Calculated properties

DFT (r2SCAN) run on InBiPCl, sheet (remark: doubtful) finished: conduction band minimum below the vacuum level = 5.06 eV
PET-OMAD-S (machine-learned potential) run on Ga2Al3BP6 (P3m1) finished: E_f = -0.34 eV per atom
PET-OMat-S (machine-learned potential) run on Ni1 Pt1 (R-3m), under +1.5% shear between [0001] and [11-20] finished: strain energy = 0.787 meV/atom, tangential stress = 1.246 GPa
SevenNet-l3i5 (machine-learned potential) run on Si9 Sn7 (R3m), biaxial ε_∥ = -4.5%, (0001) plane finished: atomic volume = 25.3 A^3/atom